Within r2SCAN, ZnGa₂SeS₃ in P1 is found to have a stiffness matrix element C24 of -3.7 GPa, a stiffness matrix element C25 of -0.2 GPa, a stiffness matrix element C26 of 1.6 GPa, a stiffness matrix element C34 of -3.5 GPa, a stiffness matrix element C35 of -3.1 GPa and a stiffness matrix element C36 of 0.1 GPa.
nickel germanide (Ni₅Ge₂) in P6₃cm was studied in r2SCAN, where its stiffness matrix element C11 equals 276 GPa, its stiffness matrix element C12 equals 189 GPa, its stiffness matrix element C13 equals 136 GPa, its stiffness matrix element C33 equals 296 GPa and its stiffness matrix element C44 equals 41.2 GPa.
Ti4CSb2P in P-3m1 was studied in r2SCAN, where its stiffness matrix element C11 equals 152 GPa, its stiffness matrix element C12 equals 141 GPa, its stiffness matrix element C13 equals 104 GPa, its stiffness matrix element C33 equals 216 GPa, its stiffness matrix element C44 equals 110 GPa and its stiffness matrix element C14 equals 9.6 GPa.
Within r2SCAN, lithium molybdenum nitride (Li₆MoN₄) in P4₂/nmc is found to have a stiffness matrix element C11 of 194 GPa, a stiffness matrix element C12 of 51.5 GPa, a stiffness matrix element C13 of 36.6 GPa, a stiffness matrix element C33 of 168 GPa, a stiffness matrix element C44 of 69.5 GPa and a stiffness matrix element C66 of 81.2 GPa.